Simulation summary

* amorphous InGaZnO4 of low density (4.75 g/cm³), O atom (bonded to 1 In, 1 Ga and 1 Zn; 3.65 Å from the defect) at interstitial H (charge -1; as H on metal; nearest metals Ga at 1.5 Å, Ga at 3.6 Å, Ga at 3.6 Å and Zn at 3.9 Å): r2SCAN meta-GGA (remark: not checked against measurements; a learned potential made the glass; usually not the lowest form at this charge; without the cell's charged background, about 0.2 eV higher per unit of positive charge; with the core hole its sign may differ) O 1s binding energy shift in the initial-state approximation, relative to the O mean in the pristine film -0.55 eV, O 1s binding energy shift without final-state effects, relative to the same atom in the absence of the defect -0.07 eV